Crystal  Space group  Case  Functional  Remark  Result
CoNi2InSb  P3m1  on the lattice of PdNi2InSb  r2SCAN+rVV10  -  near-Fermi-level density of states (DOS, window half-width ≈ 0.2 eV) 0.783 states/eV per atom
Mg$_{3}$Y$_{3}$RhAgCu  #174  -  LAK  doubtful  near-Fermi-level density of states (DOS, window half-width ≈ 0.2 eV) 0.763 states/eV per atom
WMo$_{2}$Ni  #166  -  HSE  -  near-Fermi-level density of states (DOS, window half-width ≈ 0.2 eV) 0.656 states/eV per atom; average electron speed at the Fermi level 5.512 10⁵ m/s
Sc$_{6}$Ga$_{2}$N  #225  -  r2SCAN+SOC  -  near-Fermi-level density of states (DOS, window half-width ≈ 0.2 eV) 0.913 states/eV per atom
MnNi$_{6}$Zn  #187  -1.2% uniaxial deformation along [1$\bar{1}$00]  r²SCAN  -  near-Fermi-level density of states (DOS, window half-width ≈ 0.2 eV) 0.648 states/eV per atom; electron spin polarization in an energy window around E$_{F}$ -48.15 %; maximum local spin moment 3.641 Bohr magnetons; uniaxial stress σ (positive in tension) -2.628 GPa
TiAl3-type Pd3In  I4/mmm  -  GGA-PBEsol  -  near-Fermi-level density of states (DOS, window half-width ≈ 0.2 eV) 0.439 states/eV per atom; average electron speed at the Fermi level 5.954 10⁵ m/s
V$_{6}$GePb  #200  at 6 GPa  optB88-vdW  -  near-Fermi-level density of states (DOS, window half-width ≈ 0.2 eV) 1.528 states/eV per atom
Mg$_{3}$La$_{3}$NiPd$_{2}$  #189  under biaxial strain of -1% in the (10$\bar{1}$0) plane  HSE  -  near-Fermi-level density of states (DOS, window half-width ≈ 0.2 eV) 0.595 states/eV per atom; strain-induced change in total energy 1.041 meV/atom; mean in-plane stress σ$_{∥}$ (positive = tensile) -0.710 GPa
La4Ru3Cu  Pmm2  -  GGA-PBEsol  -  near-Fermi-level density of states (DOS, window half-width ≈ 0.2 eV) 0.541 states/eV per atom
C11b Zr$_{2}$Pd  -  -  LDA  -  near-Fermi-level density of states (DOS, window half-width ≈ 0.2 eV) 0.726 states/eV per atom; average electron speed at the Fermi level 4.047 10⁵ m/s
La3RuSn  Pm-3m  at 4 GPa  SCAN  -  near-Fermi-level density of states (DOS, window half-width ≈ 0.2 eV) 0.496 states/eV per atom
WPd$_{4}$  #87  -  vdW-DF-C09  doubtful: the average over energy may be far from the value at the Fermi level itself, and can even change the other way  near-Fermi-level density of states (DOS, window half-width ≈ 0.2 eV) 0.752 states/eV per atom
Y$_{4}$CuAg$_{2}$In  #166  with the lattice vectors of La$_{4}$CuAg$_{2}$In  SOGGA  -  near-Fermi-level density of states (DOS, window half-width ≈ 0.2 eV) 0.851 states/eV per atom
MnFe2Pt2Pd5  P4mm  -  GGA-PBEsol  doubtful  near-Fermi-level density of states (DOS, window half-width ≈ 0.2 eV) 1.022 states/eV per atom; electron spin polarization in an energy window around E$_{F}$ -27.16 %
V$_{5}$Ir  #65  at 8 GPa  LDA  -  near-Fermi-level density of states (DOS, window half-width ≈ 0.2 eV) 0.767 states/eV per atom
MnPtCo$_{3}$Ni$_{3}$  #38  -  BEEF-vdW  -  near-Fermi-level density of states (DOS, window half-width ≈ 0.2 eV) 1.089 states/eV per atom; electron spin polarization in an energy window around E$_{F}$ -42.72 %; maximum local spin moment 3.185 Bohr magnetons